* ThTaN3 (thorium tantalum nitride) (space group Pm-3m): r²SCAN + SOC conduction spin splitting coefficient α 0.00 eV Å
* BaPt2S3 (barium platinum sulfide) (space group P41212): DFT-r2SCAN hole mass (in the ab plane) 4.3 m_e, hole mass (along c) 30 m_e
* Sc-Ni-Pt-Ga compound ScNiPt4Ga2 (space group P4/mmm): DFT-r2SCAN electrons per atom (filled shells, Ga 4s) 1.2, band centre from the Fermi level (filled shells, Ga 4s) -7.93 eV, electrons per atom (filled shells, Ga 4p) 2.4, band centre from the Fermi level (filled shells, Ga 4p) -4.69 eV
* Pt-Au-Zn compound PtAu3Zn8 (space group Fmmm): DFT-r2SCAN resistivity times mean free path along worst axis 13.3 ×10⁻¹⁶ Ω m²
* Y-In-Al compound Y6In2Al (space group P-62m): DFT-r2SCAN states at the Fermi level 0.65 per eV per atom
* CsNaTcI6 (space group P312): r²SCAN+rVV10 electron density of states mass 9.1 m_e, effective density of conduction states at 300 K 6.8e+20 per cm³, distance to the next conduction band of its spin 0.00 eV, hole mass 13 m_e, hole density of states mass 9.9 m_e, effective density of valence states at 300 K 7.8e+20 per cm³
* TbOsB2 (terbium osmium boride) (space group Pnma): DFT-r2SCAN states at the Fermi level 0.38 per eV per atom
* SrFeIrP2 (strontium iron iridium phosphide) (space group I-4m2): DFT-r2SCAN largest spin moment within a sphere 2.19 μB
* Ba2LaBiO6 (space group C2/m): DFT-r2SCAN electron mass (at 16° from the normal to the bc plane) 0.45 m_e, electron mass (at 16° from c) 0.53 m_e, electron mass (along b) 0.53 m_e
* Zr2PdGe2 (space group C2/m): DFT-r2SCAN nearest neighbours (Pd–Ge) 2.45 Å, nearest neighbours (Zr–Ge) 2.77 Å
* Ba-In-Al compound Ba5InAl5 (space group P-6m2): DFT-r2SCAN magnetisation 0.028 T, spin polarisation at Fermi level -11 %
* K3BiSe3 (potassium bismuth selenide) (space group P213): r²SCAN+rVV10 elastic constant (C11) 32.8 GPa, elastic constant (C12) 8.6 GPa, elastic constant (C44) 8.7 GPa